DFT results

In3GaP4 in I-42m, (100) surface, 5.8 Å film / r²SCAN / E_surf: 0.94 J/m2
Au3InSbBi(001) surface in P21/m, 8.8 Å thin film / GGA-PBEsol / work function Φ: 4.40 eV
Ba2TiRuO6 in P4/mmm, N on the O site (next to 2 Ru), 1 of 18 replaced / GGA-PBEsol / substitution energy E_sub: 2.21 eV
ZrNb2MoS8 in P3m1, neutral Mo-on-Nb antisite (site 2 of 2), 36-atom cell / rVV10 (remark: doubtful) / net spin magnetisation per cell: 1.566 μ_B
HfTi2GeO8 in Pmm2, Si on the Ge site, 1 of 4 replaced / DD-r2SCANH / calculated max. energy gap near EF: 4.000 eV / calculated highest occupied to lowest unoccupied eigenvalue gap: 4.000 eV
Ta7VC8 in P-1, neutral C vacancy defect (site 1 of 4), 32-atom supercell, referenced to the pure elements / HSE (remark: doubtful: it includes the strain energy of another functional's geometry) / formation enthalpy: 0.61 eV
Ti6GaC in R-3, (11-20) surface, 7.7 Å film / GGA-PBEsol / work function Φ: 3.61 eV
In8Sn3 in C2/m, (100) surface, 10.2 Å film / vdW-DF / work function Φ: 3.66 eV
Ag2HgSiSeTe3 in Cm, (010) surface, 4.4 Å film / HISS / E_vac − E_VBM: 5.82 eV
CeScSi in I4/mmm, (001) surface, 7.8 Å film / r²SCAN / density of states within about 0.2 eV of the Fermi energy: 1.997 states/eV per atom / degree of spin polarisation around EF: 89.56 % / largest atomic spin magnetic moment: 1.231 μ_B
MgAuF5 in P-1, Fe on the Mg site, 1 of 4 replaced / r2SCAN+rVV10 / net spin magnetisation per cell: 4 μ_B / largest atomic spin magnetic moment: 4.072 μ_B
Cd6Hg2PS7 in Imm2, far pair / HSE / calculated max. energy gap near EF: 1.230 eV / calculated highest occupied to lowest unoccupied eigenvalue gap: 0.000 eV